Simulation summary

Q: What does r²SCAN give for Na2TaPN4 (I-4)?
A: The hole effective mass in the ab plane is 2.4 m_0 and the hole mass parallel to the c-axis is 2.0 m_0.

Q: What does r²SCAN give for SrCaSn (P2$_{1}$/m)?
A: The hole effective mass along the b axis is 0.46 m_0, the hole effective mass at 2° from the a axis is 0.87 m_0 and the hole eff. mass (2° from ab-plane normal) is 5.9 m_0.

Q: What does r2SCAN+rVV10 give for C$_{18}$H$_{12}$N$_{6}$ (P$\bar{1}$)?
A: The effective mass of holes at an angle of 5° to [110] is 8.9 m_0, the effective mass of holes at an angle of 19° to [011] is 20 m_0 and the effective mass of holes at an angle of 27° to [101] is 38 m_0.

Q: What does r2SCAN+rVV10 give for Mg$_{4}$SnSe$_{6}$ (Cc)?
A: The hole effective mass at 4° from the a axis is 1.7 m_0, the hole effective mass along the b axis is 2.5 m_0 and the hole eff. mass (4° from ab-plane normal) is 3.1 m_0.

Q: What does r2SCAN+rVV10 give for AgFe$_{2}$GaTe$_{4}$ (I$\bar{4}$2m)?
A: The hole effective mass in the ab plane is 0.91 m_0 and the hole mass parallel to the c-axis is 5.3 m_0.

Task: estimate the r2SCAN+rVV10 result for Ca$_{2}$GaSbSe$_{5}$ (Cmc2$_{1}$).
Answer: a-axis hole mass m$_{h}$,a 0.35 m_0, hole mass parallel to the c-axis 0.53 m_0 and hole effective mass along the b axis 0.71 m_0

Q: What does r2SCAN+rVV10 give for C24H26N6O4 (P-1)?
A: The a-axis hole mass m$_{h}$,a is 4.2 m_0.

Task: estimate the r2SCAN+rVV10 result for YHCl$_{2}$ (P6$_{3}$/mmc).
Answer: hole effective mass in the ab plane 2.1 m_0 and hole mass parallel to the c-axis 1.2 m_0

Task: estimate the r²SCAN result for lithium digermanate (Ccc2).
Answer: hole effective mass along the b axis 2.4 m_0, hole mass parallel to the c-axis 5.4 m_0 and a-axis hole mass m$_{h}$,a 18 m_0

Task: estimate the r2SCAN+U result for Sr$_{6}$Fe$_{5}$O$_{15}$ (P1).
Answer: effective mass of holes at an angle of 14° to [11$\bar{1}$] 6.0 m_0, effective mass of holes at an angle of 13° to [101] 10 m_0 and effective mass of holes at an angle of 12° to [1$\bar{1}$$\bar{1}$] 14 m_0

Task: estimate the r2SCAN+U+rVV10 result for CsAgCoCl4 (P21/m).
Answer: a-axis hole mass m$_{h}$,a 1.6 m_0 and hole effective mass along the b axis 10 m_0

Q: What does r²SCAN give for La2CdRhO6 (P21/c)?
A: The hole eff. mass (16° from ab-plane normal) is 2.4 m_0, the hole effective mass along the b axis is 3.1 m_0 and the hole effective mass at 16° from the a axis is 4.6 m_0.

Q: What does r²SCAN give for Sr$_{2}$BiSbO$_{6}$ (P2$_{1}$/c)?
A: The hole effective mass along the b axis is 0.80 m_0, the a-axis hole mass m$_{h}$,a is 1.1 m_0 and the hole effective mass perpendicular to the ab plane is 3.5 m_0.

Q: What does r²SCAN give for TlNbV$_{2}$O$_{8}$ (Pnma)?
A: The hole effective mass along the b axis is 9.7 m_0, the hole mass parallel to the c-axis is 10 m_0 and the a-axis hole mass m$_{h}$,a is 32 m_0.

Q: What does r2SCAN+rVV10 give for C2H10Cl2N2Pt (P4/mnc)?
A: The hole effective mass in the ab plane is 21 m_0 and the hole mass parallel to the c-axis is 0.20 m_0.

Q: What does r²SCAN give for YAg$_{5}$Se$_{4}$ (Immm)?
A: The a-axis hole mass m$_{h}$,a is 0.084 m_0, the hole effective mass along the b axis is 1.1 m_0 and the hole mass parallel to the c-axis is 2.1 m_0.

Q: What does r2SCAN+rVV10 give for C$_{11}$H$_{9}$FN$_{2}$O$_{5}$ (P$\bar{1}$)?
A: The effective hole mass m$_{h}$ parallel to [01$\bar{1}$] is 4.2 m_0.

Q: What does r²SCAN give for InNbTeO$_{5}$(TeO$_{3}$) (Pca2$_{1}$)?
A: The hole mass parallel to the c-axis is 1.4 m_0 and the a-axis hole mass m$_{h}$,a is 1.5 m_0.

Q: What does r²SCAN give for Th$_{2}$TiN$_{4}$ (Cmce)?
A: The a-axis hole mass m$_{h}$,a is 0.16 m_0, the hole mass parallel to the c-axis is 0.40 m_0 and the hole effective mass along the b axis is 17 m_0.

Task: estimate the r2SCAN+rVV10 result for C$_{7}$H$_{5}$BrClNO$_{2}$ (P1).
Answer: hole effective mass at 2° from the a axis 21 m_0

Task: estimate the r2SCAN+rVV10 result for Sr$_{6}$Te$_{3}$SeS$_{2}$ (C2/m).
Answer: a-axis hole mass m$_{h}$,a 0.61 m_0, hole effective mass along the b axis 0.61 m_0 and hole effective mass perpendicular to the ab plane 1.2 m_0

Q: What does r2SCAN+rVV10 give for AgNpBr$_{5}$ (C2/c)?
A: The hole eff. mass (2° from ab-plane normal) is 4.0 m_0, the hole effective mass along the b axis is 5.9 m_0 and the hole effective mass at 2° from the a axis is 7.0 m_0.

Q: What does r²SCAN give for LiAc$_{2}$TaS$_{6}$ (R$\bar{3}$)?
A: The hole effective mass in the ab plane is 0.87 m_0 and the hole mass parallel to the c-axis is 0.27 m_0.

Task: estimate the r²SCAN result for LaPuH$_{5}$ (Cc).
Answer: hole effective mass at 14° from the a axis 3.2 m_0, hole effective mass along the b axis 3.9 m_0 and hole eff. mass (14° from ab-plane normal) 9.6 m_0